Crystal, Symmetry, Functional, Result
ZnPt8Mn2, "C2/m, No. 12", r2SCAN, nearest-neighbour Mn–Pt distance 2.69 angstrom; nearest-neighbour Pt–Zn distance 2.71 angstrom; nearest-neighbour spacing d(Pt–Pt) 2.73 angstrom
La2NiPdZn4, Amm2, r2SCAN, mean Bader effective charge Q_B of La 1.37 e; mean Bader effective charge Q_B of Ni -0.72 e; mean Bader effective charge Q_B of Pd -1.03 e; mean Bader effective charge Q_B of Zn -0.25 e
InAuPdMg, "F-43m, No. 216", r2SCAN, enthalpy of formation -0.56 eV atom⁻¹
Rh3Co2, "C2/m, No. 12", r2SCAN, 11 component of the elastic stiffness tensor in Voigt notation 405 GPa; 12 component of the elastic stiffness tensor in Voigt notation 112 GPa; 13 component of the elastic stiffness tensor in Voigt notation 146 GPa; 22 component of the elastic stiffness tensor in Voigt notation 398 GPa; 23 component of the elastic stiffness tensor in Voigt notation 170 GPa; 33 component of the elastic stiffness tensor in Voigt notation 337 GPa
KGdCO3F2, "Fddd, No. 70", r2SCAN, slope of E_g versus pressure 67.2 meV/GPa; computed derivative of the band gap with respect to ln V -5.20 eV; computed derivative of the smallest direct gap with respect to ln V -5.49 eV; slope of ln(magnetic moment) vs. ln(volume) 0.01; bulk modulus B 77.3 GPa
Cu2CeLi2S4, "C2/m, No. 12", r2SCAN, lithium electric field gradient (V_zz) 0.179 ×10²¹ V/m²; asymmetry parameter η of the Li EFG tensor 0.21; magnitude of the Li quadrupole coupling constant 0.173 MHz; max. NQR freq. (Li) 0.087 MHz; copper electric field gradient (V_zz) 0.54 ×10²¹ V/m²; asymmetry parameter η of the Cu EFG tensor 0.28
SnAgLi2F8, "Cmmm, No. 65", r2SCAN shifted to the HSE06 gap, static index of refraction (electronic only) 1.57; clamped-ion dielectric permittivity ε(∞) 2.48; real part of the complex refractive index at 589 nm 1.64; zero-frequency electronic birefringence Δn(0) 0.272; 589 nm birefringence 0.409; photon energy at which the direct absorption coefficient reaches 1 μm⁻¹ 3.08 eV
In5Pd4Ba2, "Fmmm, No. 69", r2SCAN, magnitude of the Pd quadrupole coupling constant 48.7 MHz; max. NQR freq. (Pd) 14.6 MHz
Pd3CoFe2, "Cmmm, No. 65", r2SCAN, iron electric field gradient (V_zz) -0.40 ×10²¹ V/m²; asymmetry parameter η of the Fe EFG tensor 0.91; cobalt electric field gradient (V_zz) -3.00 ×10²¹ V/m²; asymmetry parameter η of the Co EFG tensor 0.77; magnitude of the Co quadrupole coupling constant 30.5 MHz; max. NQR freq. (Co) 6.12 MHz
GaSn2Sb, I-42d, r2SCAN+rVV10, wavelength of the dip in reflectivity 600 nm; reflectance at the local minimum of the reflection spectrum 43 %
Sc2ZrZn6, P6/mmm, r2SCAN, slope of ln(magnetic moment) vs. ln(volume) 1.67; bulk modulus B 92.9 GPa
AlAgK2H6, "I4/mmm, No. 139", r2SCAN shifted to the HSE06 gap, "computed E_onset − E_g 0.90 eV; photon energy at which the direct absorption coefficient reaches 10 μm⁻¹ 2.32 eV; linear absorption coefficient (direct transitions, 589 nm) 0.00 per μm; ideal PCE at 0.5 μm absorber thickness (direct transitions only) 9.3 %"